First-principles data

Crystal & System & Functional & Remark & log10 of the forward rate coefficient in s⁻¹ at 200 °C & log10 of the forward rate coefficient in s⁻¹ at 300 °C & log10 of the forward rate coefficient in s⁻¹ at 400 °C \\
\hline
reaction Rh(EtCp)(cod)* → Rh(EtCp)* + cod* on Rh(111) precovered with 5.7 CO per nm² & 1.57 nm² cell, cod: 1,5-cyclooctadiene & harmonic transition-state theory on RPBE//rev-vdW-DF2 & the barrier may be too high, as the path starts above the reactants' lowest state; DFT didn't follow the whole path; may be too fast, as any rise to the separated fragments isn't counted & -12.3 & -7.9 & -4.8 \\